{"compound": "BiScSe2Te", "system": "2D form", "method": "DFT (PBE)", "average two-dimensional elastic modulus E2D [N/m]": 65.77}
{"compound": "SnS2", "system": "2D form", "method": "PET-MAD-S 1.6 (machine-learned potential)", "average two-dimensional elastic modulus E2D [N/m]": 67.94}
{"compound": "ZrSSe", "system": "2D form", "method": "DFT (PBEsol)", "average two-dimensional elastic modulus E2D [N/m]": 69.93}
{"compound": "SnSe", "system": "2D form", "method": "DFT (PBE)", "average two-dimensional elastic modulus E2D [N/m]": 23.58}
{"compound": "GeS", "system": "2D form", "method": "DFT (PBE)", "remark": "doubtful: it relaxed to a cell whose proportions differ from the given one's by over 8%", "average two-dimensional elastic modulus E2D [N/m]": 17.71}
{"compound": "ZnSe", "system": "sheet", "method": "SevenNet-0 (machine-learned potential)", "average two-dimensional elastic modulus E2D [N/m]": 54.15}
{"compound": "BAs", "system": "2D form", "method": "PET-MAD-S 1.6 (machine-learned potential)", "average two-dimensional elastic modulus E2D [N/m]": 120.9}
{"compound": "WTe2", "system": "2D form", "method": "DFT (PBE)", "average two-dimensional elastic modulus E2D [N/m]": 86.09}
{"compound": "SnSTe", "system": "2D form", "method": "PET-OMat-S (machine-learned potential)", "average two-dimensional elastic modulus E2D [N/m]": 24.80}
{"compound": "Ge2In2S5", "system": "sheet", "method": "DFT (PBEsol)", "average two-dimensional elastic modulus E2D [N/m]": 125.3}
{"compound": "MoS2", "system": "sheet", "method": "DFT (PBEsol)", "average two-dimensional elastic modulus E2D [N/m]": 134.2}
{"compound": "ordered In0.5Ga0.5O", "system": "2D form", "method": "PET-OMat-S (machine-learned potential)", "average two-dimensional elastic modulus E2D [N/m]": 86.23}
{"compound": "Bi2OSe2", "system": "2D form", "method": "DFT (r2SCAN)", "average two-dimensional elastic modulus E2D [N/m]": 168.9}
{"compound": "In2TeSe", "system": "sheet", "method": "DFT (PBEsol)", "average two-dimensional elastic modulus E2D [N/m]": 45.91}
{"compound": "BSb", "system": "2D form", "method": "revPBE+D3(BJ)", "average two-dimensional elastic modulus E2D [N/m]": 90.51}
{"compound": "MoTe2", "system": "sheet", "method": "DFT (LDA)", "average two-dimensional elastic modulus E2D [N/m]": 92.38}
{"compound": "ordered GaSe0.5S0.5", "system": "2D form", "method": "MACE-MPA-0 (machine-learned potential)", "average two-dimensional elastic modulus E2D [N/m]": 66.48}
{"compound": "InI", "system": "sheet", "method": "revPBE", "average two-dimensional elastic modulus E2D [N/m]": 10.92}
{"compound": "PtS2", "system": "sheet", "method": "PW91", "average two-dimensional elastic modulus E2D [N/m]": 80.17}
{"compound": "CuBr", "system": "2D form", "method": "DFT (PBEsol)", "average two-dimensional elastic modulus E2D [N/m]": 26.04}
{"compound": "InGaS2", "system": "sheet", "method": "PET-OMAD-S (machine-learned potential)", "average two-dimensional elastic modulus E2D [N/m]": 62.21}
{"compound": "ZnCl2", "system": "2D form", "method": "DFT (PBEsol)", "average two-dimensional elastic modulus E2D [N/m]": 39.19}
{"compound": "HfS3", "system": "2D form", "method": "DFT (PBEsol)", "average two-dimensional elastic modulus E2D [N/m]": 98.34}
{"compound": "ordered AlSe0.5S0.5", "system": "2D form", "method": "DFT (PBEsol)", "average two-dimensional elastic modulus E2D [N/m]": 76.30}
{"compound": "SnSSe", "system": "2D form", "method": "PET-OMat-S (machine-learned potential)", "average two-dimensional elastic modulus E2D [N/m]": 55.82}
{"compound": "PbI2", "system": "2D form", "method": "DFT (r2SCAN)", "average two-dimensional elastic modulus E2D [N/m]": 14.63}
{"compound": "GaS", "system": "2D form", "method": "DFT (PBEsol)", "average two-dimensional elastic modulus E2D [N/m]": 81.64}
{"compound": "BP", "system": "sheet", "method": "DFT (PBE)", "average two-dimensional elastic modulus E2D [N/m]": 136.8}
{"compound": "VSe2", "system": "2D form", "method": "DFT (PBE)", "average two-dimensional elastic modulus E2D [N/m]": 75.45, "largest local spin magnetic moment μ_spin [μ_B]": 0.933}
{"compound": "W2MoTe6", "system": "2D form", "method": "Stillinger-Weber (force field)", "average two-dimensional elastic modulus E2D [N/m]": 82.66}
{"compound": "TlGaSSe", "system": "sheet", "method": "DFT (PBE)", "average two-dimensional elastic modulus E2D [N/m]": 49.18}
{"compound": "Sc2SeTe2", "system": "2D form", "method": "DFT (PBEsol)", "average two-dimensional elastic modulus E2D [N/m]": 76.06}